Computed values

the aqueous cleavage of the Ge-Ge bond of Ge(OH)-Ge at a corner of a ten-atom cage cut from germanium and capped with H, as on a (111) face (a cluster model of germanium) by F⁻, 3 further explicit waters, etchant at 1 mol/L, direct path with no adduct by ωB97M-V/SMD//B3LYP-D4 (remark: this method missed its lab check; ωB97M-V's barriers for Ge and SiGe are far above those from measured etch rates) → gas-phase ΔE<sub>el</sub> part of the activation Gibbs energy at 25 °C -17.7 kJ/mol, continuum solvation correction ΔΔG_solv to the free-energy barrier at 25 °C 106.5 kJ/mol, ΔZPE‡ at 25 °C -6.7 kJ/mol, ΔH<sub>therm</sub> contribution to ΔG‡(25 °C) -1.5 kJ/mol, entropy correction (-TΔS) to the Gibbs activation energy at 25 °C 61.3 kJ/mol
the aqueous cleavage of the Si-N bond of SiF3-N(SiH3)2 (a cluster model of silicon nitride) by HF, 1 further explicit water, etchant at 1 mol/L, associative path by ωB97M-V/SMD//B3LYP-D4 (remark: this method missed its lab check; ωB97M-V's Si-N barriers are far below those from measured etch rates) → gas-phase ΔE<sub>el</sub> part of the activation Gibbs energy at 25 °C 64.0 kJ/mol, continuum solvation correction ΔΔG_solv to the free-energy barrier at 25 °C -66.7 kJ/mol, ΔZPE‡ at 25 °C 13.0 kJ/mol, ΔH<sub>therm</sub> contribution to ΔG‡(25 °C) -2.9 kJ/mol, entropy correction (-TΔS) to the Gibbs activation energy at 25 °C 52.3 kJ/mol
the aqueous cleavage of the Si-N bond of SiCl(OH)2-NHSiH3 (a cluster model of nitride with leftover Cl) by H2F3⁻, 3 further explicit waters, etchant at 1 mol/L, associative path by ωB97M-V/SMD//B3LYP-D4 (remark: this method missed its lab check; ωB97M-V's Si-N barriers are far below those from measured etch rates) → gas-phase ΔE<sub>el</sub> part of the activation Gibbs energy at 25 °C -80.7 kJ/mol, continuum solvation correction ΔΔG_solv to the free-energy barrier at 25 °C 44.1 kJ/mol, ΔZPE‡ at 25 °C 10.3 kJ/mol, ΔH<sub>therm</sub> contribution to ΔG‡(25 °C) -3.1 kJ/mol, entropy correction (-TΔS) to the Gibbs activation energy at 25 °C 62.9 kJ/mol
Ge–H bond oxidation in Ge(GeH<sub>3</sub>)F<sub>2</sub>-H (germanium cluster model) by aqueous peracetic acid (PAA), 1 M etchant, +3 explicit H2O, multi-step oxidation by ωB97M-V/SMD//B3LYP-D4 (remark: this method missed its lab check; probably too high, as this functional overestimates saddles with a long O-O bond; ωB97M-V's barriers for Ge and SiGe are far above those from measured etch rates) → gas-phase ΔE<sub>el</sub> part of the activation Gibbs energy at 25 °C 62.8 kJ/mol, continuum solvation correction ΔΔG_solv to the free-energy barrier at 25 °C 12.3 kJ/mol, ΔZPE‡ at 25 °C -1.5 kJ/mol, ΔH<sub>therm</sub> contribution to ΔG‡(25 °C) 0.2 kJ/mol, entropy correction (-TΔS) to the Gibbs activation energy at 25 °C 53.0 kJ/mol
the aqueous cleavage of the Si-N bond of Si(NH2)2(OH)-NHSiH3 (a cluster model of silicon nitride) by F⁻, no further explicit waters, etchant at 1 mol/L, associative path by ωB97M-V/SMD//B3LYP-D4 (remark: this method missed its lab check; with so few waters the barrier may be far off; ωB97M-V's Si-N barriers are far below those from measured etch rates) → gas-phase ΔE<sub>el</sub> part of the activation Gibbs energy at 25 °C 66.7 kJ/mol, continuum solvation correction ΔΔG_solv to the free-energy barrier at 25 °C 18.4 kJ/mol, ΔZPE‡ at 25 °C -9.5 kJ/mol, ΔH<sub>therm</sub> contribution to ΔG‡(25 °C) 0.3 kJ/mol, entropy correction (-TΔS) to the Gibbs activation energy at 25 °C -3.5 kJ/mol
the aqueous oxidation of the Si-Si bond of SiH2-Si on an edge of a ten-atom cage cut from silicon and capped with H, as on a (100) face (a cluster model of silicon) by H2O2 with HF, 3 further explicit waters, etchant at 1 mol/L, its parts already together, one-step oxidation by ωB97M-V/SMD//B3LYP-D4 (remark: this method missed its lab check) → gas-phase ΔE<sub>el</sub> part of the activation Gibbs energy at 25 °C 84.1 kJ/mol, continuum solvation correction ΔΔG_solv to the free-energy barrier at 25 °C -10.0 kJ/mol, ΔZPE‡ at 25 °C -5.1 kJ/mol, ΔH<sub>therm</sub> contribution to ΔG‡(25 °C) 0.3 kJ/mol, entropy correction (-TΔS) to the Gibbs activation energy at 25 °C 54.1 kJ/mol
aqueous-phase oxidation of the Si-Si bond of SiH(OSiH<sub>3</sub>)(SiH<sub>3</sub>)-SiH<sub>3</sub> (Si native-oxide cluster model) by H<sub>2</sub>O<sub>2</sub> + NH<sub>3</sub>, microsolvated by 3 additional waters, 1 M etchant with its components preassociated, oxidation via a stepwise route by ωB97M-V/SMD//B3LYP-D4 (remark: this method missed its lab check) → gas-phase ΔE<sub>el</sub> part of the activation Gibbs energy at 25 °C -5.0 kJ/mol, continuum solvation correction ΔΔG_solv to the free-energy barrier at 25 °C -15.3 kJ/mol, ΔZPE‡ at 25 °C 8.8 kJ/mol, ΔH<sub>therm</sub> contribution to ΔG‡(25 °C) -1.4 kJ/mol, entropy correction (-TΔS) to the Gibbs activation energy at 25 °C 61.4 kJ/mol
the aqueous oxidation of the Si-Ge bond of Si(OSiH3)2(GeH3)-GeH3 (a cluster model of SiGe under its native oxide) by HO2⁻, 3 further explicit waters, etchant at 1 mol/L, multistep oxidation by ωB97M-V/SMD//B3LYP-D4 (remark: this method missed its lab check; rough, as its top isn't a saddle; ωB97M-V's barriers for Ge and SiGe are far above those from measured etch rates) → gas-phase ΔE<sub>el</sub> part of the activation Gibbs energy at 25 °C -50.5 kJ/mol, continuum solvation correction ΔΔG_solv to the free-energy barrier at 25 °C 23.1 kJ/mol, ΔH<sub>therm</sub> contribution to ΔG‡(25 °C) -0.4 kJ/mol
aqueous cleavage of the Si-O bond of Si(CH<sub>2</sub>OH)(OH)<sub>2</sub>-OSiH<sub>3</sub> (a cluster model of a low-k film or a silane's monolayer) by H<sub>3</sub>PO<sub>4</sub>, associative pathway, 3 additional explicit waters, etchant concentration 1 mol/L by ωB97M-V/SMD//B3LYP-D4 (remark: this method missed its lab check) → gas-phase ΔE<sub>el</sub> part of the activation Gibbs energy at 25 °C -105.4 kJ/mol, continuum solvation correction ΔΔG_solv to the free-energy barrier at 25 °C 93.1 kJ/mol, ΔZPE‡ at 25 °C 10.7 kJ/mol, ΔH<sub>therm</sub> contribution to ΔG‡(25 °C) -8.4 kJ/mol, entropy correction (-TΔS) to the Gibbs activation energy at 25 °C 74.3 kJ/mol
Si-O bond breaking by HF<sub>2</sub>⁻(aq) in SiO<sub>2</sub> modeled as a Si(OH)<sub>3</sub>-OSi(OSiH<sub>3</sub>)<sub>3</sub> cluster, associative pathway, 3 additional explicit waters, etchant concentration 1 mol/L by ωB97M-V/SMD//B3LYP-D4 (remark: this method missed its lab check) → gas-phase ΔE<sub>el</sub> part of the activation Gibbs energy at 25 °C -138.5 kJ/mol, continuum solvation correction ΔΔG_solv to the free-energy barrier at 25 °C 96.6 kJ/mol, ΔZPE‡ at 25 °C 21.0 kJ/mol, ΔH<sub>therm</sub> contribution to ΔG‡(25 °C) -8.4 kJ/mol, entropy correction (-TΔS) to the Gibbs activation energy at 25 °C 77.1 kJ/mol
reaction of SiH<sub>2</sub>F-SiH<sub>3</sub> with H<sub>2</sub>O<sub>2</sub>/HCl in water (Si-Si bond oxidation, silicon cluster model), one-step oxidation mechanism, with 3 additional explicit waters, etchant as a preformed complex at 1 M by ωB97M-V/SMD//B3LYP-D4 (remark: this method missed its lab check) → gas-phase ΔE<sub>el</sub> part of the activation Gibbs energy at 25 °C 99.6 kJ/mol, continuum solvation correction ΔΔG_solv to the free-energy barrier at 25 °C -59.6 kJ/mol, ΔZPE‡ at 25 °C 3.0 kJ/mol, ΔH<sub>therm</sub> contribution to ΔG‡(25 °C) -0.4 kJ/mol, entropy correction (-TΔS) to the Gibbs activation energy at 25 °C 50.8 kJ/mol
aqueous oxidation of an edge Si(OH)<sub>2</sub>-Si linkage in an H-terminated 10-atom Si cluster that represents the (100) surface, by H<sub>2</sub>O<sub>2</sub> in the presence of the F⁻ ion, microsolvated by 3 additional waters, 1 M etchant with its components preassociated, oxidation via a stepwise route by ωB97M-V/SMD//B3LYP-D4 (remark: this method missed its lab check) → gas-phase ΔE<sub>el</sub> part of the activation Gibbs energy at 25 °C 17.3 kJ/mol, continuum solvation correction ΔΔG_solv to the free-energy barrier at 25 °C 47.3 kJ/mol, ΔZPE‡ at 25 °C -6.8 kJ/mol, ΔH<sub>therm</sub> contribution to ΔG‡(25 °C) -0.7 kJ/mol, entropy correction (-TΔS) to the Gibbs activation energy at 25 °C 3.8 kJ/mol
the aqueous cleavage of the Si-O bond of Si(CH3)2-O in the ring Si(CH3)2O(SiH2O) (a cluster model of a low-k organosilicate) by water (helped by H3PO4), 3 further explicit waters, etchant at 1 mol/L, associative path by ωB97M-V/SMD//B3LYP-D4 (remark: this method missed its lab check) → gas-phase ΔE<sub>el</sub> part of the activation Gibbs energy at 25 °C 14.7 kJ/mol, continuum solvation correction ΔΔG_solv to the free-energy barrier at 25 °C -31.3 kJ/mol, ΔZPE‡ at 25 °C 7.7 kJ/mol, ΔH<sub>therm</sub> contribution to ΔG‡(25 °C) -1.4 kJ/mol, entropy correction (-TΔS) to the Gibbs activation energy at 25 °C 57.1 kJ/mol
breaking of the germanium–germanium bond in GeH<sub>2</sub>(OH)-GeH<sub>3</sub> (a molecular model of germanium) by the HF<sub>2</sub>⁻ anion with the NH<sub>4</sub>⁺ cation in water, microsolvated by 3 additional H2O, c(preassociated etchant) = 1 mol/L, direct path without an adduct by ωB97M-V/SMD//B3LYP-D4 (remark: this method missed its lab check; ωB97M-V's barriers for Ge and SiGe are far above those from measured etch rates) → gas-phase ΔE<sub>el</sub> part of the activation Gibbs energy at 25 °C 70.5 kJ/mol, continuum solvation correction ΔΔG_solv to the free-energy barrier at 25 °C 6.9 kJ/mol, ΔZPE‡ at 25 °C 4.1 kJ/mol, ΔH<sub>therm</sub> contribution to ΔG‡(25 °C) 0.2 kJ/mol, entropy correction (-TΔS) to the Gibbs activation energy at 25 °C 49.6 kJ/mol
hydrolytic cleavage of the Si-C bond in aqueous Si(OH)<sub>3</sub>-CH<sub>3</sub> (a cluster representing a low-k OSG dielectric), with 1 more explicit water, in pure H2O, direct path bypassing any adduct by ωB97M-V/SMD//B3LYP-D4 (remark: this method missed its lab check) → gas-phase ΔE<sub>el</sub> part of the activation Gibbs energy at 25 °C 150.7 kJ/mol, continuum solvation correction ΔΔG_solv to the free-energy barrier at 25 °C 19.0 kJ/mol, ΔZPE‡ at 25 °C -0.9 kJ/mol, ΔH<sub>therm</sub> contribution to ΔG‡(25 °C) -3.2 kJ/mol, entropy correction (-TΔS) to the Gibbs activation energy at 25 °C 40.7 kJ/mol
cleavage of the Si–H bond in SiH(SiH<sub>3</sub>)(OH)-H (Si cluster model) by aqueous HF<sub>2</sub>⁻, associative pathway, 3 additional explicit waters, etchant concentration 1 mol/L by ωB97M-V/SMD//B3LYP-D4 (remark: this method missed its lab check) → gas-phase ΔE<sub>el</sub> part of the activation Gibbs energy at 25 °C -43.9 kJ/mol, continuum solvation correction ΔΔG_solv to the free-energy barrier at 25 °C 35.1 kJ/mol, ΔZPE‡ at 25 °C 11.2 kJ/mol, ΔH<sub>therm</sub> contribution to ΔG‡(25 °C) -1.8 kJ/mol, entropy correction (-TΔS) to the Gibbs activation energy at 25 °C 53.7 kJ/mol
H<sub>2</sub>PO<sub>4</sub>⁻ attack on cluster-modeled low-k organosilicate (Si(CH<sub>3</sub>)<sub>2</sub>(OH)-OSiH<sub>3</sub>) in water with Si-O bond rupture, associative pathway, 3 additional explicit waters, etchant concentration 1 mol/L by ωB97M-V/SMD//B3LYP-D4 (remark: this method missed its lab check) → gas-phase ΔE<sub>el</sub> part of the activation Gibbs energy at 25 °C -31.2 kJ/mol, continuum solvation correction ΔΔG_solv to the free-energy barrier at 25 °C 70.0 kJ/mol, ΔZPE‡ at 25 °C 2.8 kJ/mol, ΔH<sub>therm</sub> contribution to ΔG‡(25 °C) -2.2 kJ/mol, entropy correction (-TΔS) to the Gibbs activation energy at 25 °C 59.4 kJ/mol
In-O bond breaking by H<sub>2</sub>PO<sub>4</sub>⁻(aq) in In<sub>2</sub>O<sub>3</sub> modeled as an In(OH)<sub>2</sub>(H<sub>2</sub>O)-OIn(OH)<sub>2</sub>(H<sub>2</sub>O) cluster, 3 additional explicit water molecules, 1 M etchant, pathway in which the metal first binds the incoming group by ωB97M-V/SMD//B3LYP-D4 (remark: this method missed its lab check; the metal has fewer neighbors than in many solids, so may react far more easily than its film; the metal may hold too few waters; ωB97M-V's barriers on metals are below measured ones; forms with a further bridge, which can be much lower, were left out) → gas-phase ΔE<sub>el</sub> part of the activation Gibbs energy at 25 °C -10.1 kJ/mol, continuum solvation correction ΔΔG_solv to the free-energy barrier at 25 °C 46.9 kJ/mol, ΔZPE‡ at 25 °C 4.3 kJ/mol
the aqueous cleavage of the Si-N bond of Si(OH)2-NH in the ring Si(OH)2NH(SiH2NH) (a cluster model of silicon nitride) by HF, 3 further explicit waters, etchant at 1 mol/L, direct path with no adduct by ωB97M-V/SMD//B3LYP-D4 (remark: this method missed its lab check; ωB97M-V's Si-N barriers are far below those from measured etch rates) → gas-phase ΔE<sub>el</sub> part of the activation Gibbs energy at 25 °C -50.7 kJ/mol, continuum solvation correction ΔΔG_solv to the free-energy barrier at 25 °C 5.8 kJ/mol, ΔZPE‡ at 25 °C 15.1 kJ/mol, ΔH<sub>therm</sub> contribution to ΔG‡(25 °C) -0.2 kJ/mol, entropy correction (-TΔS) to the Gibbs activation energy at 25 °C 50.8 kJ/mol
Ge–Ge bond rupture on NH<sub>2</sub>O⁻ attack in aqueous medium (germanium represented by the cluster Ge(OH)<sub>3</sub>–GeH<sub>3</sub>), associative pathway, 3 additional explicit waters, etchant concentration 1 mol/L by ωB97M-V/SMD//B3LYP-D4 (remark: this method missed its lab check; ωB97M-V's barriers for Ge and SiGe are far above those from measured etch rates) → gas-phase ΔE<sub>el</sub> part of the activation Gibbs energy at 25 °C 65.5 kJ/mol, continuum solvation correction ΔΔG_solv to the free-energy barrier at 25 °C 32.0 kJ/mol, ΔZPE‡ at 25 °C -15.6 kJ/mol, ΔH<sub>therm</sub> contribution to ΔG‡(25 °C) -2.0 kJ/mol, entropy correction (-TΔS) to the Gibbs activation energy at 25 °C 4.4 kJ/mol
the aqueous cleavage of the Si-Si bond of SiF3-SiH2CH3 (a cluster model of carbon-doped silicon) by OH⁻, 3 further explicit waters, etchant at 1 mol/L, associative path by ωB97M-V/SMD//B3LYP-D4 (remark: this method missed its lab check) → gas-phase ΔE<sub>el</sub> part of the activation Gibbs energy at 25 °C 79.1 kJ/mol, continuum solvation correction ΔΔG_solv to the free-energy barrier at 25 °C 29.6 kJ/mol, ΔZPE‡ at 25 °C -9.2 kJ/mol, ΔH<sub>therm</sub> contribution to ΔG‡(25 °C) -0.8 kJ/mol, entropy correction (-TΔS) to the Gibbs activation energy at 25 °C -2.3 kJ/mol
HF<sub>2</sub>⁻ attack on the Si-O bond of Si(C(CH<sub>3</sub>)<sub>3</sub>)(OH)<sub>2</sub>-OSiH<sub>3</sub> in water (cluster model of a low-k dielectric or a silane monolayer), associative pathway, 3 additional explicit waters, etchant concentration 1 mol/L by ωB97M-V/SMD//B3LYP-D4 (remark: this method missed its lab check) → gas-phase ΔE<sub>el</sub> part of the activation Gibbs energy at 25 °C -88.5 kJ/mol, continuum solvation correction ΔΔG_solv to the free-energy barrier at 25 °C 84.3 kJ/mol, ΔZPE‡ at 25 °C 16.8 kJ/mol, ΔH<sub>therm</sub> contribution to ΔG‡(25 °C) -3.4 kJ/mol, entropy correction (-TΔS) to the Gibbs activation energy at 25 °C 61.6 kJ/mol
aqueous-phase Si–Br bond breaking induced by the OH⁻ ion in Si(SiH<sub>3</sub>)<sub>3</sub>–Br (model cluster for halogen-etched silicon), microsolvated with 1 extra H2O, 1 mol·L⁻¹ etchant, adduct-free direct route by ωB97M-V/SMD//B3LYP-D4 (remark: this method missed its lab check; rough, as its top isn't a saddle; with so few waters the barrier may be far off) → gas-phase ΔE<sub>el</sub> part of the activation Gibbs energy at 25 °C -86.9 kJ/mol, continuum solvation correction ΔΔG_solv to the free-energy barrier at 25 °C 67.8 kJ/mol, ΔZPE‡ at 25 °C 6.8 kJ/mol, ΔH<sub>therm</sub> contribution to ΔG‡(25 °C) 2.8 kJ/mol, entropy correction (-TΔS) to the Gibbs activation energy at 25 °C 38.1 kJ/mol
aqueous Si–Si hydrolysis of the silicon model cluster Si(SiH<sub>3</sub>)F<sub>2</sub>–SiH<sub>3</sub>, no additional explicit waters, 1 M etchant, direct pathway without adduct formation by ωB97M-V/SMD//B3LYP-D4 (remark: this method missed its lab check) → gas-phase ΔE<sub>el</sub> part of the activation Gibbs energy at 25 °C 133.8 kJ/mol, continuum solvation correction ΔΔG_solv to the free-energy barrier at 25 °C -20.9 kJ/mol, ΔZPE‡ at 25 °C -0.7 kJ/mol, ΔH<sub>therm</sub> contribution to ΔG‡(25 °C) -2.8 kJ/mol, entropy correction (-TΔS) to the Gibbs activation energy at 25 °C 28.4 kJ/mol
acid hydrolysis of the Ge–O bond in the GeO<sub>2</sub> cluster model Ge(OH)<sub>3</sub>-OGe(OH)<sub>3</sub> by aqueous H<sub>3</sub>O⁺, associative pathway, 4 additional explicit waters, etchant concentration 1 mol/L by ωB97M-V/SMD//B3LYP-D4 (remark: this method missed its lab check; probably too high, as the hydronium must stay beside the bond) → gas-phase ΔE<sub>el</sub> part of the activation Gibbs energy at 25 °C -75.1 kJ/mol, continuum solvation correction ΔΔG_solv to the free-energy barrier at 25 °C 35.4 kJ/mol, ΔZPE‡ at 25 °C 17.9 kJ/mol, ΔH<sub>therm</sub> contribution to ΔG‡(25 °C) -7.9 kJ/mol, entropy correction (-TΔS) to the Gibbs activation energy at 25 °C 73.9 kJ/mol
acid hydrolysis of the Si–O bond in the SiGe cluster model Si(GeH<sub>3</sub>)<sub>3</sub>-OH by aqueous H<sub>3</sub>O⁺, associative pathway, 3 additional explicit waters, etchant concentration 1 mol/L by ωB97M-V/SMD//B3LYP-D4 (remark: this method missed its lab check; probably too high, as the hydronium must stay beside the bond) → gas-phase ΔE<sub>el</sub> part of the activation Gibbs energy at 25 °C -30.5 kJ/mol, continuum solvation correction ΔΔG_solv to the free-energy barrier at 25 °C 25.6 kJ/mol, ΔZPE‡ at 25 °C 11.0 kJ/mol, ΔH<sub>therm</sub> contribution to ΔG‡(25 °C) 0.3 kJ/mol, entropy correction (-TΔS) to the Gibbs activation energy at 25 °C 55.4 kJ/mol
cleavage of the Si–O bond by H<sub>2</sub>O<sub>2</sub> (O–O bond retained) in water for the SiF<sub>3</sub>-OSiH<sub>3</sub> cluster model of SiO<sub>2</sub>, associative pathway, 3 additional explicit waters, etchant concentration 1 mol/L by ωB97M-V/SMD//B3LYP-D4 (remark: this method missed its lab check) → gas-phase ΔE<sub>el</sub> part of the activation Gibbs energy at 25 °C 5.4 kJ/mol, continuum solvation correction ΔΔG_solv to the free-energy barrier at 25 °C -8.2 kJ/mol, ΔZPE‡ at 25 °C 2.6 kJ/mol, ΔH<sub>therm</sub> contribution to ΔG‡(25 °C) -3.9 kJ/mol, entropy correction (-TΔS) to the Gibbs activation energy at 25 °C 62.2 kJ/mol
the aqueous cleavage of the Si-H bond of SiH(SiH3)2-H (a cluster model of silicon) by HF2⁻, 1 further explicit water, etchant at 1 mol/L, associative path by ωB97M-V/SMD//B3LYP-D4 (remark: this method missed its lab check; rough, as its top isn't a saddle; with so few waters the barrier may be far off) → gas-phase ΔE<sub>el</sub> part of the activation Gibbs energy at 25 °C 11.3 kJ/mol, continuum solvation correction ΔΔG_solv to the free-energy barrier at 25 °C 30.4 kJ/mol, ΔZPE‡ at 25 °C -2.5 kJ/mol
the aqueous cleavage of the Sn-O bond of SnF3-OSi(OH)3 (a cluster model of a silicate of Sn) by F⁻, 3 further explicit waters, etchant at 1 mol/L, a path on which the metal first binds the new group by ωB97M-V/SMD//B3LYP-D4 (remark: this method missed its lab check; rough, as its top isn't a saddle; the metal has fewer neighbors than in many solids, so may react far more easily than its film; the metal may hold too few waters; ωB97M-V's barriers on metals are below measured ones; forms with a further bridge, which can be much lower, were left out) → gas-phase ΔE<sub>el</sub> part of the activation Gibbs energy at 25 °C 4.1 kJ/mol, continuum solvation correction ΔΔG_solv to the free-energy barrier at 25 °C 69.2 kJ/mol, ΔZPE‡ at 25 °C -3.4 kJ/mol, ΔH<sub>therm</sub> contribution to ΔG‡(25 °C) -0.6 kJ/mol, entropy correction (-TΔS) to the Gibbs activation energy at 25 °C 1.2 kJ/mol
Ga-O bond breaking by HF<sub>2</sub>⁻(aq) in Ga<sub>2</sub>O<sub>3</sub> modeled as a Ga(OH)<sub>2</sub>(H<sub>2</sub>O)-OGa(OH)<sub>2</sub>(H<sub>2</sub>O) cluster, 3 additional explicit water molecules, 1 M etchant, pathway in which the metal first binds the incoming group by ωB97M-V/SMD//B3LYP-D4 (remark: this method missed its lab check; the metal has fewer neighbors than in many solids, so may react far more easily than its film; the metal may hold too few waters; ωB97M-V's barriers on metals are below measured ones; forms with a further bridge, which can be much lower, were left out) → gas-phase ΔE<sub>el</sub> part of the activation Gibbs energy at 25 °C 48.5 kJ/mol, continuum solvation correction ΔΔG_solv to the free-energy barrier at 25 °C -11.4 kJ/mol, ΔZPE‡ at 25 °C -11.2 kJ/mol, ΔH<sub>therm</sub> contribution to ΔG‡(25 °C) 2.6 kJ/mol, entropy correction (-TΔS) to the Gibbs activation energy at 25 °C -7.9 kJ/mol
HCl attack on a Ti(OH)F<sub>2</sub>-OTi(OH)<sub>3</sub> cluster representing TiO<sub>2</sub> with Ti–O bond rupture in aqueous medium, 3 more waters included explicitly, 1 mol dm⁻³ etchant with its components already associated, metal first takes up the new ligand by ωB97M-V/SMD//B3LYP-D4 (remark: this method missed its lab check; the vibrations don't confirm a saddle; the metal has fewer neighbors than in many solids, so may react far more easily than its film; the metal may hold too few waters; ωB97M-V's barriers on metals are below measured ones; forms with a further bridge, which can be much lower, were left out) → gas-phase ΔE<sub>el</sub> part of the activation Gibbs energy at 25 °C 116.9 kJ/mol, continuum solvation correction ΔΔG_solv to the free-energy barrier at 25 °C -79.8 kJ/mol, ΔZPE‡ at 25 °C 5.0 kJ/mol, ΔH<sub>therm</sub> contribution to ΔG‡(25 °C) -5.3 kJ/mol, entropy correction (-TΔS) to the Gibbs activation energy at 25 °C 9.8 kJ/mol
the aqueous cleavage of the In-O bond of In(OH)2(H2O)-OIn(OH)2(H2O) (a cluster model of In2O3) by HF2⁻ with NH4⁺, 3 further explicit waters, etchant at 1 mol/L, its parts already together, a path on which the metal first binds the new group by ωB97M-V/SMD//B3LYP-D4 (remark: this method missed its lab check; the metal has fewer neighbors than in many solids, so may react far more easily than its film; the metal may hold too few waters; ωB97M-V's barriers on metals are below measured ones; forms with a further bridge, which can be much lower, were left out) → gas-phase ΔE<sub>el</sub> part of the activation Gibbs energy at 25 °C 56.7 kJ/mol, continuum solvation correction ΔΔG_solv to the free-energy barrier at 25 °C 6.2 kJ/mol, ΔZPE‡ at 25 °C -1.2 kJ/mol, ΔH<sub>therm</sub> contribution to ΔG‡(25 °C) -2.4 kJ/mol, entropy correction (-TΔS) to the Gibbs activation energy at 25 °C 3.4 kJ/mol